- Li2AgIn (110) (F-43m), 9.2 Å thick film: DFT-PBEsol mean distance to the closest neighbouring atom 2.736 Å, geometric slab thickness excluding atomic radii 7.254 Å, minimum atomic pair distance r_min 2.699 Å
- Cd2SSe (R-3m), (11-20) surface, 4.0 Å film: DFT-PBE mean distance to the closest neighbouring atom 2.539 Å, geometric slab thickness excluding atomic radii 2.531 Å, minimum atomic pair distance r_min 2.512 Å
- ThCr2Si2-type LaPd2As2 (100), 8.7 Å thick film: DFT-PBE mean distance to the closest neighbouring atom 2.640 Å, geometric slab thickness excluding atomic radii 7.000 Å, minimum atomic pair distance r_min 2.500 Å
- lead monotelluride (PbTe), slab cut parallel to the (010) plane, ~8 Å thick, outermost Te replaced by Se: DFT-PBEsol mean distance to the closest neighbouring atom 3.001 Å, vertical height h between the lowest and highest atoms 5.706 Å, distance from a substituent to the closest unsubstituted atom of the slab 2.986 Å
- 3R-molybdenum(IV) selenide, atomically thin sheet, 3-layer: PBE+D3(BJ) mean distance to the closest neighbouring atom 2.527 Å, vertical height h between the lowest and highest atoms 16.05 Å, mean interlayer distance 6.349 Å
- wurtzite cadmium monoxide (11-20), 7.3 Å thick film: DFT-r2SCAN mean distance to the closest neighbouring atom 2.144 Å, geometric slab thickness excluding atomic radii 5.567 Å, minimum atomic pair distance r_min 2.119 Å
- KYS2 (R-3m), (11-20) surface, 8.1 Å film: DFT-PBE mean distance to the closest neighbouring atom 2.764 Å, geometric slab thickness excluding atomic radii 6.449 Å, minimum atomic pair distance r_min 2.584 Å
- rock-salt yttrium monobismuthide (001), 15.6 Å thick film: DFT-PBEsol mean distance to the closest neighbouring atom 3.077 Å, geometric slab thickness excluding atomic radii 12.77 Å, minimum atomic pair distance r_min 3.018 Å